First-principles data

According to HSE06+BSE, Sr₃Al₃Si₂SbO₁₄ (P321, #150) ((0001)-plane biaxial strain: +0.75%) has a binding energy E_b of the lowest-energy direct exciton of 1.054 eV, a lowest dipole-allowed exciton energy of 4.954 eV and a BSE refractive index at 589 nm of 1.790. At the r2SCAN+SOC level, YPd5Al4 (P4/mmm) (+0.75% uniaxial strain along [100]) (remark: doubtful: the k-mesh, or the interpolation on it, may be too coarse) shows a strain energy per atom of 0.339 meV atom⁻¹ and a uniaxial stress σ (positive in tension) of 0.851 GPa.